Calculated properties

## Ho2Pt8B (Pm, No. 6)
DFT (r2SCAN) results
resistivity at 300 K of a square wire 8 nm wide in r2SCAN: 55.6 μΩ cm